Simulation summary

r2SCAN+rVV10 run on MoCrAs22Te12Se24 [P1] (remark: the magnetic order is undecided) finished: largest atom-resolved magnetic moment = 2.98 μ_B, magnetization = 0.05 T, energetic preference for ferromagnetism over the lowest-lying alternative ordering = 0.0 meV per magnetic atom
r2SCAN+U+rVV10 run on CuCrO4 (copper(II) chromate) [Pnma] finished: largest atom-resolved magnetic moment = 0.69 μ_B, magnetization = 0.00 T, energetic preference for ferromagnetism over the lowest-lying alternative ordering = -27 meV per magnetic atom
r2SCAN+U run on Co35BO36 [Pm] (remark: the magnetic order is undecided) finished: largest atom-resolved magnetic moment = 2.47 μ_B, magnetization = 0.00 T, abs(P(E_F)) = 0.00 %, energetic preference for ferromagnetism over the lowest-lying alternative ordering = -55 meV per magnetic atom
r²SCAN run on NiTaAg2Se4 [P-42m] (remark: the magnetic order is undecided) finished: largest atom-resolved magnetic moment = 0.83 μ_B, magnetization = 0.05 T, energetic preference for ferromagnetism over the lowest-lying alternative ordering = 0.0 meV per magnetic atom
r²SCAN run on CoRhGe2 [C2/m] (remark: the magnetic order is undecided) finished: largest atom-resolved magnetic moment = 0.52 μ_B, magnetization = 0.00 T, abs(P(E_F)) = 0.00 %, energetic preference for ferromagnetism over the lowest-lying alternative ordering = -3 meV per magnetic atom
r²SCAN run on Ni3CoGe4 [Pm] (remark: the magnetic order is undecided) finished: largest atom-resolved magnetic moment = 0.34 μ_B, magnetization = 0.00 T, abs(P(E_F)) = 0.00 %, energetic preference for ferromagnetism over the lowest-lying alternative ordering = -1 meV per magnetic atom
r²SCAN run on Ir16Y7AsO48 [Cm] (remark: the magnetic order is undecided) finished: largest atom-resolved magnetic moment = 0.61 μ_B
r²SCAN run on GaAg11GdAs3Se16 [Cm] (remark: the magnetic order is undecided) finished: largest atom-resolved magnetic moment = 6.98 μ_B, magnetization = 0.10 T, energetic preference for ferromagnetism over the lowest-lying alternative ordering = -2 meV per magnetic atom
r²SCAN run on IrCo3 [P6_3/mmc] finished: largest atom-resolved magnetic moment = 2.02 μ_B, magnetization = 1.60 T, abs(P(E_F)) = 59 %, energetic preference for ferromagnetism over the lowest-lying alternative ordering = 59 meV per magnetic atom
r²SCAN run on Cr2Sr5N6 [C2/c] finished: largest atom-resolved magnetic moment = 0.92 μ_B, magnetization = 0.00 T, energetic preference for ferromagnetism over the lowest-lying alternative ordering = -72 meV per magnetic atom
r2SCAN+U+rVV10 run on V2HfO6 [C2/m] finished: largest atom-resolved magnetic moment = 0.73 μ_B, magnetization = 0.00 T, energetic preference for ferromagnetism over the lowest-lying alternative ordering = -1 meV per magnetic atom
r2SCAN+rVV10 run on orthorhombic nickel diselenide finished: largest atom-resolved magnetic moment = 1.15 μ_B, magnetization = 0.00 T, energetic preference for ferromagnetism over the lowest-lying alternative ordering = -139 meV per magnetic atom
r²SCAN run on Ir16Y7LiO48 [Cm] finished: largest atom-resolved magnetic moment = 0.67 μ_B, magnetization = 0.00 T, abs(P(E_F)) = 21 %, energetic preference for ferromagnetism over the lowest-lying alternative ordering = -36.3 meV per magnetic atom
r2SCAN+U run on Mn3(AsO4)2 (manganese(II) arsenate) [P2_1/c] (remark: the magnetic order is undecided) finished: largest atom-resolved magnetic moment = 4.21 μ_B, magnetization = 0.00 T, energetic preference for ferromagnetism over the lowest-lying alternative ordering = -9 meV per magnetic atom
r²SCAN run on Sc4Fe3Co5 [P-6m2] finished: largest atom-resolved magnetic moment = 2.59 μ_B, magnetization = 0.84 T, abs(P(E_F)) = 49 %, energetic preference for ferromagnetism over the lowest-lying alternative ordering = 82 meV per magnetic atom
r²SCAN run on Ru4HgPb3O14 [Pmna] (remark: the magnetic order is undecided) finished: largest atom-resolved magnetic moment = 1.11 μ_B, magnetization = 0.01 T, abs(P(E_F)) = 7 %
r²SCAN run on VCu2BaO5 [P2_12_12_1] finished: largest atom-resolved magnetic moment = 0.58 μ_B, magnetization = 0.00 T, energetic preference for ferromagnetism over the lowest-lying alternative ordering = -17 meV per magnetic atom
r2SCAN+D3 run on Ga4CuCo3 [Im-3m] finished: largest atom-resolved magnetic moment = 0.84 μ_B, magnetization = 0.28 T, abs(P(E_F)) = 7 %, energetic preference for ferromagnetism over the lowest-lying alternative ordering = 11 meV per magnetic atom
r2SCAN+rVV10 run on Bi3La2Ba2 [R-3m] (remark: the magnetic order is undecided) finished: largest atom-resolved magnetic moment = 0.05 μ_B, magnetization = 0.03 T, abs(P(E_F)) = 0.00 %
r²SCAN run on Gd2RbH2S2 [P6_3/mmc] (remark: the magnetic order is undecided) finished: largest atom-resolved magnetic moment = 6.92 μ_B, magnetization = 1.17 T, abs(P(E_F)) = 82 %, energetic preference for ferromagnetism over the lowest-lying alternative ordering = 0.0 meV per magnetic atom
r²SCAN run on PtCoMnGe [F-43m] finished: largest atom-resolved magnetic moment = 3.84 μ_B, magnetization = 1.27 T, abs(P(E_F)) = 100 %, energetic preference for ferromagnetism over the lowest-lying alternative ordering = 162 meV per magnetic atom
r²SCAN run on V26Zr [Im-3m] finished: largest atom-resolved magnetic moment = 1.18 μ_B, magnetization = 0.00 T, abs(P(E_F)) = 0.00 %, energetic preference for ferromagnetism over the lowest-lying alternative ordering = -36 meV per magnetic atom
r2SCAN+U run on GeMoO4 [P2_12_12] finished: largest atom-resolved magnetic moment = 1.07 μ_B
r2SCAN+U+rVV10 run on Cr12Ge6O27Cl4F2 [C2] finished: largest atom-resolved magnetic moment = 2.41 μ_B, magnetization = 0.00 T, energetic preference for ferromagnetism over the lowest-lying alternative ordering = -82 meV per magnetic atom